Calculated properties

Calculations on the gas-phase dissociative electron attachment e⁻ + SeMe(vinyl) → Se(vinyl) + CH3⁻ with ωB97M-V//ωB97X-D3(BJ) (remark: not checked against measurements) yield a thermochemical reaction threshold ΔE(0 K) of 2.52 eV. With PBE0-D3(BJ)//ωB97X-D3(BJ), we obtain for the gas-phase dissociative ionization e⁻ + PdCp(allyl) → PdCp + allyl⁺ + 2 e⁻ (remark: not checked against measurements; a structure keeps a stray imaginary mode) a thermochemical reaction threshold ΔE(0 K) of 11.11 eV. Calculations on BCl⁻ formation by electron attachment to gas-phase BCl2 with loss of a neutral chlorine atom with B2GP-PLYP-D3(BJ)//ωB97X-D3(BJ) (remark: not checked against measurements) yield a thermochemical reaction threshold ΔE(0 K) of 3.59 eV. Calculations on the dissociative attachment process e + SiH2(OH)2 → H⁻ + SiH(OH)2 in the gas phase with PBE0-D3(BJ)//ωB97X-D3(BJ) (remark: not checked against measurements) yield a thermochemical reaction threshold ΔE(0 K) of 3.22 eV. Calculations on the gas-phase electron-impact dissociative ionization RuI(CO)2 + e⁻ → CO⁺ + RuI(CO) + 2e⁻ with PBE0-D3(BJ)//ωB97X-D3(BJ) (remark: not checked against measurements; a ground state's spin is unsure) yield a thermochemical reaction threshold ΔE(0 K) of 16.24 eV. Calculations on the gas-phase dissociative electron attachment e⁻ + CHFBr2 → CHFBr⁻ + Br with PBE0-D3(BJ)//ωB97X-D3(BJ) (remark: not checked against measurements) yield a thermochemical reaction threshold ΔE(0 K) of 1.54 eV. Calculations on the gas-phase dissociative electron attachment e⁻ + SiH2(OMe2) → SiH2⁻ + Me2O with ωB97M-V//ωB97X-D3(BJ) (remark: not checked against measurements) yield a thermochemical reaction threshold ΔE(0 K) of -0.15 eV. Calculations on the dissociative attachment process e + GaF2Br → Br⁻ + GaF2 in the gas phase with PBE0-D3(BJ)//ωB97X-D3(BJ) (remark: not checked against measurements) yield a thermochemical reaction threshold ΔE(0 K) of 0.26 eV. Calculations on the gas-phase dissociative electron attachment e⁻ + CrO2H(OiPr) → Cr(O)H(OiPr) + O⁻ with PBE0-D3(BJ)//ωB97X-D3(BJ) (remark: not checked against measurements; the double hybrid and the other functionals disagree) yield a thermochemical reaction threshold ΔE(0 K) of 3.00 eV. Calculations on the gas-phase dissociative ionization e⁻ + ZnCl(acac) → Zn(acac) + Cl⁺ + 2 e⁻ (acac: acetylacetonato) with r2SCAN-D4//ωB97X-D3(BJ) (remark: not checked against measurements) yield a thermochemical reaction threshold ΔE(0 K) of 17.59 eV. With ωB97M-V//ωB97X-D3(BJ), we obtain for the inelastic electron–ClO3F collision yielding the anion O⁻ and a ClO2F⁺ cation made of loosely bound fragments in the gas phase (remark: not checked against measurements) a thermochemical reaction threshold ΔE(0 K) of 13.19 eV. With B2GP-PLYP-D3(BJ)//ωB97X-D3(BJ), we obtain for the gas-phase ion-pair formation e⁻ + GeHMeCl2 → GeHCl2⁻ + CH3⁺ + e⁻ (remark: not checked against measurements) a thermochemical reaction threshold ΔE(0 K) of 10.16 eV. With PBE0-D3(BJ)//ωB97X-D3(BJ), we obtain for the gas-phase dissociative ionization e⁻ + InMe2(nPr) → InMe2 + nPr⁺ (rearranged) + 2 e⁻ (remark: not checked against measurements) a thermochemical reaction threshold ΔE(0 K) of 9.60 eV. With CCSD(T)//ωB97X-D3(BJ), we obtain for the gas-phase dissociative electron attachment e⁻ + i-C4H10 → iPr⁻ + CH3 (parent molecule: isobutane) (remark: not checked against measurements) a thermochemical reaction threshold ΔE(0 K) of 3.93 eV. Calculations on the gas-phase dissociative electron attachment e⁻ + SnMe2I → SnMe2⁻ + I with PBE0-D3(BJ)//ωB97X-D3(BJ) (remark: not checked against measurements) yield a thermochemical reaction threshold ΔE(0 K) of 1.19 eV. With r2SCAN-D4//ωB97X-D3(BJ), we obtain for the gas-phase dissociative ionization e⁻ + Ti(NH2)2(NMe2)2 → Ti(NH2)(NMe2)2⁺ + NH2 + 2 e⁻ (remark: not checked against measurements) a thermochemical reaction threshold ΔE(0 K) of 9.40 eV. With ωB97M-V//ωB97X-D3(BJ), we obtain for the electron-induced loss of a singly charged hydrogen cation from gas-phase CF3CH2CHF2 leaving neutral CHF2CHCF3 and 2 free electrons (parent molecule: 1,1,1,3,3-pentafluoropropane) a thermochemical reaction threshold ΔE(0 K) of 17.89 eV. Calculations on ZrHF2⁻ formation by electron attachment to gas-phase ZrH2F2 with loss of a neutral hydrogen atom with ωB97M-V//ωB97X-D3(BJ) (remark: not checked against measurements) yield a thermochemical reaction threshold ΔE(0 K) of 2.33 eV. Calculations on the dipolar dissociation (DD) channel e⁻ + ReF5 → F⁻ + [ReF4]⁺ + e⁻ (gas phase) with r2SCAN-D4//ωB97X-D3(BJ) (remark: not checked against measurements) yield a thermochemical reaction threshold ΔE(0 K) of 10.53 eV. With B2GP-PLYP-D3(BJ)//ωB97X-D3(BJ), we obtain for the gas-phase dissociative ionization e⁻ + Ta(NEt)I3 → TaI3 + NEt⁺ (rearranged) + 2 e⁻ (remark: not checked against measurements; a ground state's spin is unsure) a thermochemical reaction threshold ΔE(0 K) of 13.65 eV. With r2SCAN-D4//ωB97X-D3(BJ), we obtain for the gas-phase electron-impact dissociative ionization V(OH)4 + e⁻ → OH⁺ + V(OH)3 + 2e⁻ (remark: not checked against measurements) a thermochemical reaction threshold ΔE(0 K) of 17.18 eV. Calculations on the gas-phase electron-impact dissociative ionization e + Co(CO)(NO)(PF3) → Co(CO)(NO)⁺ + PF3 + 2e with PBE0-D3(BJ)//ωB97X-D3(BJ) (remark: not checked against measurements) yield a thermochemical reaction threshold ΔE(0 K) of 8.73 eV. Calculations on the gas-phase dissociative ionization e⁻ + SH(NMe2) → S(NMe2)⁺ + H + 2 e⁻ with ωB97M-V//ωB97X-D3(BJ) (remark: not checked against measurements) yield a thermochemical reaction threshold ΔE(0 K) of 10.62 eV. Calculations on the gas-phase dissociative ionization e⁻ + CrS → Cr + S⁺ + 2 e⁻ with ωB97M-V//ωB97X-D3(BJ) (remark: not checked against measurements; spin-contaminated) yield a thermochemical reaction threshold ΔE(0 K) of 13.49 eV. With B2GP-PLYP-D3(BJ)//ωB97X-D3(BJ), we obtain for the gas-phase dissociative electron attachment e⁻ + SiH3(OMe) → SiH3⁻ + OCH3 (remark: not checked against measurements) a thermochemical reaction threshold ΔE(0 K) of 3.45 eV. Calculations on the electron-induced loss of a singly charged chlorine cation from gas-phase GeCl2I2 leaving neutral GeClI2 and 2 free electrons with ωB97M-V//ωB97X-D3(BJ) (remark: not checked against measurements) yield a thermochemical reaction threshold ΔE(0 K) of 16.56 eV. Calculations on the dissociative attachment process e + TaH3 → H⁻ + TaH2 in the gas phase with ωB97M-V//ωB97X-D3(BJ) (remark: not checked against measurements; a ground state's spin is unsure) yield a thermochemical reaction threshold ΔE(0 K) of 2.45 eV. With PBE0-D3(BJ)//ωB97X-D3(BJ), we obtain for the gas-phase dissociative electron attachment e⁻ + Hf(NMe2)2(NEtMe) → Hf(NMe2)(NEtMe) + NMe2⁻ (remark: not checked against measurements) a thermochemical reaction threshold ΔE(0 K) of 3.46 eV. With CCSD(T)//ωB97X-D3(BJ), we obtain for the gas-phase electron-impact dissociative ionization e + GeF2(OH)2 → GeF2(OH)⁺ + OH + 2e (remark: not checked against measurements) a thermochemical reaction threshold ΔE(0 K) of 13.73 eV. With B2GP-PLYP-D3(BJ)//ωB97X-D3(BJ), we obtain for the gas-phase ion-pair formation e⁻ + LuI → Lu⁺ + I⁻ + e⁻ (remark: not checked against measurements) a thermochemical reaction threshold ΔE(0 K) of 6.46 eV. With B2GP-PLYP-D3(BJ)//ωB97X-D3(BJ), we obtain for the gas-phase dissociative ionization e⁻ + Ta(NtBu)(NMe2) → Ta(NMe2)⁺ + NtBu + 2 e⁻ (remark: not checked against measurements; a ground state's spin is unsure) a thermochemical reaction threshold ΔE(0 K) of 12.79 eV. Calculations on the gas-phase dissociative electron attachment e⁻ + PtMe3(OH) → PtMe3 + OH⁻ with B2GP-PLYP-D3(BJ)//ωB97X-D3(BJ) (remark: not checked against measurements) yield a thermochemical reaction threshold ΔE(0 K) of 1.42 eV.